Calculated properties

Compound  Space group  Case  Method  Remark  Result
(001)-oriented Al3NiY surface  No. 62  t_film = 15.8 Å  r2SCAN meta-GGA  -  mean distance to the nearest neighbour 2.509 Å; distance between the film's outermost nuclei 15.20 Å; shortest distance between two atoms 2.297 Å
CsCu4S3  P4/mmm  neutral O interstitial, 32-atom cell, from the pure elements  SevenNet-l3i5 (machine-learned potential)  -  defect formation energy -0.76 eV
Hf5ZrO2  C2  -  MACE-MPA-0 (machine-learned potential)  -  transverse speed of sound in a polycrystal 2.256 km/s; elastic Debye temperature 291.5 K
AlGa2Pt4Sr  No. 166  Ca at the Sr position, 1/4 substitution  r2SCAN meta-GGA  -  density of states within about 0.4 eV of the Fermi level 0.345 states/eV per atom
(11-20)-oriented SnPb2STe2 surface  No. 156  t_film = 11.0 Å  HSE06 hybrid DFT  -  electron affinity 3.77 eV
Y5GeTe4  -  thin film exposing the (001) face, approx. thickness 9 Å, Lu instead of the outermost Y  r2SCAN meta-GGA  -  density of states within about 0.2 eV of the Fermi level 0.412 states/eV per atom
(110)-oriented Zn4IrY5 surface  No. 123  t_film = 9.9 Å  GGA-PBEsol  -  work function 3.49 eV
(110)-oriented Bi2SnHg surface  No. 225  t_film = 10.8 Å  r2SCAN meta-GGA  -  mean distance to the nearest neighbour 3.198 Å; distance between the film's outermost nuclei 9.814 Å; shortest distance between two atoms 3.103 Å
(100)-oriented SnPb4Te5 surface  No. 139  t_film = 9.1 Å  HSEsol  -  electron affinity 3.79 eV
(110)-oriented PbAg2Br4 surface  No. 12  t_film = 4.2 Å  r2SCAN meta-GGA  -  mean distance to the nearest neighbour 2.583 Å; distance between the film's outermost nuclei 3.597 Å; shortest distance between two atoms 2.516 Å
4H-ZnS  P63mc  Sc substituting for Zn (site 2 of 2), 1 in 16  r2SCAN+rVV10  -  substitution energy -0.48 eV
TiMnO4  P2/c  (001) surface, 9.7 Å film  HISS  not the ground state  electron affinity 5.67 eV